{"formula": "HfO2/SiO2:N/Si(001)", "case": "O atom (bonded to 2 Si at 1.62 to 1.72 Å with an angle of 151°; 1.7 Å from the defect's centre; 0.2 Å into the amorphous SiO2 from the Si/SiO2 interface at the channel's upper face) at a Si dangling bond (backed by two Si and one O) (charge -1; at the Si/SiO2 interface at the channel's upper face) in a stack", "xc": "HSE06 ΔSCF", "remark": "atoms' shifts narrowly missed their lab check; one small model of the interface", "ΔEB(O 1s) relative to the same atom in the defect-free system [eV]": -1.07}
{"formula": "(100)-(2×1) Si0.5Ge0.5 with one H on each dimer atom", "case": "etch step (*Ge)(*Si)SiF2 + HF(g) → (*Si)SiF3 + *GeH (HF breaking the Si-Ge back bond; once the site has reacted with 1 HF), site where one silicon atom initially binds F, F, Si and Ge at 1.60, 1.60, 2.35 and 2.38 Å respectively, in-plane cell area 1.22 nm²", "xc": "r2SCAN+rVV10", "remark": "one random arrangement of the alloy", "difference in zero-point energy between the transition state and the adsorbed state (TS minus adsorbed) [eV]": -0.12, "zero-point energy correction to the transition-state energy, relative to the separated reactants [eV]": -0.07, "zero-point energy correction to the pre-reaction adsorption energy [eV]": 0.05, "zero-point vibrational energy correction to the reaction energy, separated reactants to product [eV]": 0.03}
{"formula": "the gas-phase reaction CH3CHO → CH3CO + H", "xc": "r2SCAN+rVV10//PBE0-D3(BJ)", "remark": "not checked against measurements", "enthalpy of reaction at 298 K [kJ/mol]": 356.7}
{"formula": "gaseous SbOCl2⁻", "case": "singlet, anion of: dichlorooxoantimony", "xc": "ωB97X-D3(BJ)", "zero-point energy [eV]": 0.120}
{"formula": "the reaction CH3CHCH2* → CH2CHCH2* + H* on Rh(211)", "xc": "r2SCAN+rVV10//rev-vdW-DF2", "remark": "not checked against measurements; the slab's lower magnetic state isn't used", "reaction energy for separately adsorbed reactants and products [eV]": -0.54}
{"formula": "trimolybdenum silicide", "sg": "Pm-3n", "case": "interstitial hydrogen atom, most stable position, H coordination: 4 Mo", "xc": "r²SCAN", "q_Bader(H) [e]": -0.48, "Bader atomic volume of hydrogen [Å³]": 3.2}
{"formula": "(100) 180° domain wall in orthorhombic Pca21 ZrO2", "case": "0% a-axis and +3% b-axis strain transverse to the polar axis, tetragonal pattern maintained, polar layers in registry", "xc": "HSE06 on r2SCAN+rVV10 geometries", "remark": "not checked against measurements", "computed electronic band gap (of a single domain, on the supercell's k-mesh) [eV]": 5.4, "computed electronic band gap (with the walls, on the supercell's k-mesh) [eV]": 5.4, "valence band maximum relative to that of a single domain [eV]": 0.00, "conduction band offset relative to a single domain [eV]": -0.05}
{"formula": "180° ferroelectric domain wall lying in the (10-10) plane of wurtzite Al0.750Sc0.250N", "case": "zigzag IDB*, single disorder realization, 216 sites", "xc": "r2SCAN+rVV10", "mean Al bond length in the bulk-like region of a domain [Å]": 1.904, "mean Sc bond length in the bulk-like region of a domain [Å]": 2.071, "lav(Al), domain wall [Å]": 1.897, "lav(Sc), domain wall [Å]": 2.089}
{"formula": "a fault with a vector of about [0 -0.5 0.33], which began as the Mo-rich antiphase boundary on (0 0 1) with displacement vector 1/3[0 0 1] in C11b MoSi2", "xc": "r²SCAN", "remark": "not checked against measurements; it slid to another displacement vector as it relaxed", "anti-phase boundary energy with μ_Si set to that of elemental silicon [J/m^2]": 1.989}
{"formula": "Lu5Pb3", "sg": "P63/mcm", "case": "r2SCAN structure", "xc": "HSE06 + Boltzmann transport with a constant mean free path", "remark": "not checked against measurements", "orbital MR (B ⊥ I, Bλ = 100 T nm, three-axis average) [%]": 2.9, "orbital MR (B ⊥ I, Bλ = 1000 T nm, three-axis average) [%]": 63, "longitudinal orbital MR (three-axis average, field × mean free path = 100 T nm) [%]": 1.2, "longitudinal orbital MR (three-axis average, field × mean free path = 1000 T nm) [%]": 22}
{"formula": "gaseous Al(CF3)Cl2⁻", "case": "doublet, anion of: dichloro(trifluoromethyl)aluminium", "xc": "ωB97X-D3(BJ)", "zero-point energy [eV]": 0.434, "harmonic frequency of the softest vibrational mode [cm⁻¹]": 33, "highest ν_harm [cm⁻¹]": 1185}
{"formula": "amorphous In-Ga-Zn oxide (In:Ga:Zn = 4:1:1)", "case": "O atom (neighbours Zn at 1.97 Å (which has 4 O), In at 2.17 Å (5 O), In at 2.25 Å (6 O), In at 2.33 Å (6 O)), defect-free, quenched sample 1", "xc": "r²SCAN", "remark": "not checked against measurements; a learned potential made the glass", "initial-state O 1s core-level binding energy shift relative to the O average in the defect-free film [eV]": -0.01}
{"formula": "HF adsorbed on bare W-terminated WC(0001)", "case": "1.14 intact molecules per nm²", "xc": "rev-vdW-DF2", "minimum F-W distance between adsorbate F and surface W [Å]": 2.40}
{"formula": "α-Al2O3", "sg": "R-3c", "case": "Mg on Al's site, charge -1", "xc": "r²SCAN", "interatomic separation r(Mg-O) for the 3 O atoms closest to Mg [Å]": 1.95, "stretching force constant between magnesium and each of its 3 nearest oxygen atoms [eV/Å²]": 6.8, "Mg–O distance (4th to 6th nearest O atoms) [Å]": 2.08, "Mg–O stretching force constant for the 4th to 6th nearest O atoms [eV/Å²]": 1.8}
{"formula": "one Ne atom on free-standing pristine monolayer 1T-PtSe2", "xc": "r2SCAN+rVV10", "remark": "r2SCAN+rVV10 missed its lab check on the few such cases measured", "ΔE_ads in the physisorption well (negative when bound) [eV]": -0.050}
{"formula": "amorphous TiO2 with 4.1 OH per nm²", "case": "reaction [C6H5N]H* + Ru(EtCp)2 → [C6H5N]Ru(EtCp)* + EtCpH (Ru(EtCp)2 = bis(ethylcyclopentadienyl)ruthenium) at a full inhibitor layer of aniline (bound by aniline + OH* → C6H6N* + H2O; 2.7 per nm²), less one molecule per cell,, 1.46 nm² cell", "xc": "rev-vdW-DF2//r2SCAN+rVV10", "remark": "not checked against measurements; one patch of a glass that a learned potential made", "E(adsorbed products) − E(separated reactants) [eV]": 0.42}
{"formula": "diamond-cubic Ge", "sg": "Fd-3m", "case": "interstitial W, in the lowest form on its migration path", "xc": "GGA-PBEsol", "remark": "a rival form or path lies close; the same calculation in r2SCAN missed its lab check", "isotropic elastic dipole in charge state 0 (positive for lattice expansion) [eV]": 4.7}
{"formula": "interstitial H in a non-crystalline In-Ga-Zn mixed oxide (In:Ga:Zn = 1:3:2 by moles of metal)", "case": "realization no. 1 of the 168-atom cell", "xc": "r2SCAN + transition-state theory", "remark": "a learned potential made the glass; the activation energy is too high, to judge by measurements", "log10 of the defect diffusion coefficient in cm²/s at 100 °C, with the Fermi level at the CBM and trapping at charge -1": -19.5, "log10 of the defect diffusion coefficient in cm²/s at 200 °C, with the Fermi level at the CBM and trapping at charge -1": -15.6, "log10 of the defect diffusion coefficient in cm²/s at 300 °C, with the Fermi level at the CBM and trapping at charge -1": -13.1, "log10 of the defect diffusion coefficient in cm²/s at 400 °C, with the Fermi level at the CBM and trapping at charge -1": -11.3}
{"formula": "aniline adsorbed on fluorinated bixbyite In2O3(111), with 3.4 bridging F per nm²", "case": "0.56 intact molecules per nm²", "xc": "RPBE-D3//r2SCAN+rVV10", "remark": "not checked against measurements", "Ead (negative values indicate attraction to the surface) [eV]": -1.61}
{"formula": "reaction Ni(acac)2* + H* → Ni(acac)* + Hacac* on Si-terminated NiSi2(111)", "case": "Hacac: acetylacetone (enol), acac: acetylacetonate", "xc": "rev-vdW-DF2", "remark": "this method puts whole depositions too far uphill", "reaction energy for separately adsorbed reactants and products [eV]": -1.50}
{"formula": "surface reaction CO(a) → C(a) + O(a) on the Ir(211) facet", "xc": "rev-vdW-DF2", "remark": "not checked against measurements", "reaction energy for separately adsorbed reactants and products [eV]": 0.77}
{"formula": "magnesium monoxide", "case": "substitutional sodium on the magnesium site", "xc": "r²SCAN", "N_unpaired (q = 0)": 1, "N_unpaired (q = -1)": 0.0}
{"formula": "substitutional chlorine impurity (Cl_O) in amorphous InGaZnO4 prepared by melt quenching at 270 K/ps", "case": "charge -1, as a chloride ion, with two electrons trapped near it, with Cl bonded to Ga at 2.50 Å, In at 2.50 Å", "xc": "r²SCAN", "remark": "a learned potential made the glass; in a larger cell the conduction band may take its electrons", "harmonic wavenumber of the highest localised defect vibration (host immobilised) [cm⁻¹]": 265, "Bader effective charge of that Cl [e]": -0.65}
{"formula": "CH3NH2 adsorbed on Co/Si-terminated CoSi(100)", "xc": "r2SCAN+rVV10//rev-vdW-DF2", "remark": "the same calculation in rev-vdW-DF2 missed its lab check; the slab's lower magnetic state isn't used", "adsorption energy, with more negative values meaning stronger binding [eV]": -1.61, "E_form (ref. CH4(g), NH3(g), H2(g)) [eV]": -0.46}